Computed values

DFT (LDA) run on Li2AgSn (space group F-43m) finished: density of states within about 0.2 eV of the Fermi energy = 0.251 states/eV per atom, Fermi velocity averaged over the Fermi surface = 10.46 10⁵ m/s
DFT-PBE run on α-Zr (space group P6₃/mmc, hexagonal), +2.4% axial strain along [112̄0] at fixed cross-section finished: density of states within about 0.2 eV of the Fermi energy = 1.022 states/eV per atom
DFT-PBEsol run on A15 Cr₃Ge, at the lattice parameters of Cr₃Si finished: density of states within about 0.2 eV of the Fermi energy = 0.707 states/eV per atom, max. atomic spin moment ms = 0.000 μ_B
DFT-PBE run on TiTaCu2 (space group Pmmm) finished: density of states within about 0.2 eV of the Fermi energy = 1.014 states/eV per atom, Fermi velocity averaged over the Fermi surface = 3.779 10⁵ m/s, unscreened plasma energy averaged over polarisation directions = 6.156 eV, ρ0λ averaged over transport directions = 6.652 10⁻¹⁶ Ω m²
DFT-PBE run on TaMo (space group Pm3̄m, cubic) finished: density of states within about 0.2 eV of the Fermi energy = 0.581 states/eV per atom, Fermi velocity averaged over the Fermi surface = 8.093 10⁵ m/s, unscreened plasma energy averaged over polarisation directions = 8.180 eV, ρ0λ averaged over transport directions = 6.643 10⁻¹⁶ Ω m²
DFT-PBE run on zinc-blende TaN (space group F-43m) finished: density of states within about 0.2 eV of the Fermi energy = 0.666 states/eV per atom, Fermi velocity averaged over the Fermi surface = 3.968 10⁵ m/s, energy per atom referenced to the WC-type structure = 480.2 meV per atom
DFT (r2SCAN) run on TiTaGe2 (space group P4/mmm) finished: density of states within about 0.2 eV of the Fermi energy = 0.559 states/eV per atom, Fermi velocity averaged over the Fermi surface = 4.412 10⁵ m/s, arithmetic mean of the Voigt and Reuss shear moduli = 62.26 GPa, modulus of elasticity (Hill average) = 162.8 GPa, C11 = 219.8 GPa, C12 = 151.1 GPa
WC run on L11 PtCu finished: density of states within about 0.2 eV of the Fermi energy = 0.411 states/eV per atom, Fermi velocity averaged over the Fermi surface = 7.652 10⁵ m/s
DFT (r2SCAN) run on purple plague (AuAl2) (space group Fm-3m) finished: density of states within about 0.2 eV of the Fermi energy = 0.293 states/eV per atom, Fermi velocity averaged over the Fermi surface = 11.23 10⁵ m/s, unscreened plasma energy averaged over polarisation directions = 7.731 eV, ρ0λ averaged over transport directions = 10.17 10⁻¹⁶ Ω m²
DFT-PBEsol run on CuAl (space group P3m1) finished: density of states within about 0.2 eV of the Fermi energy = 0.293 states/eV per atom, Fermi velocity averaged over the Fermi surface = 7.875 10⁵ m/s, unscreened plasma energy averaged over polarisation directions = 6.873 eV, ab-plane unscreened plasma frequency = 6.852 eV, Drude plasma energy ħω_p along the c axis = 6.916 eV, ρ0λ averaged over transport directions = 10.36 10⁻¹⁶ Ω m²
DFT-PBE run on TaRuN (space group P4/nmm, tetragonal) finished: density of states within about 0.2 eV of the Fermi energy = 0.726 states/eV per atom
AM05 run on rock-salt CdTe (space group Fm3̄m, cubic) finished: density of states within about 0.2 eV of the Fermi energy = 0.475 states/eV per atom, Fermi velocity averaged over the Fermi surface = 5.715 10⁵ m/s, energy difference ΔE with respect to the zincblende phase = 162.7 meV per atom
DFT (LDA) run on fluorite-type LuH2 (space group Fm-3m), +2.25% biaxial strain in the (001) plane finished: density of states within about 0.2 eV of the Fermi energy = 0.197 states/eV per atom, Fermi velocity averaged over the Fermi surface = 7.004 10⁵ m/s, unscreened plasma energy averaged over polarisation directions = 5.076 eV, ab-plane unscreened plasma frequency = 5.107 eV, Drude plasma energy ħω_p along the c axis = 5.013 eV, ρ0λ averaged over transport directions = 13.73 10⁻¹⁶ Ω m²
DFT-PBEsol run on RuCu₂Al₃ (space group P4/mmm, tetragonal) finished: density of states within about 0.2 eV of the Fermi energy = 0.200 states/eV per atom, arithmetic mean of the Voigt and Reuss shear moduli = 85.53 GPa, modulus of elasticity (Hill average) = 216.8 GPa, C11 = 244.7 GPa, C12 = 123.7 GPa, C13 = 109.3 GPa
MS2 run on CdSe (space group Fm-3m) (remark: doubtful) finished: density of states within about 0.2 eV of the Fermi energy = 0.098 states/eV per atom
PW91 run on zeta′-Au₅Sn, +1.6% axial strain in the [0001] direction finished: density of states within about 0.2 eV of the Fermi energy = 0.237 states/eV per atom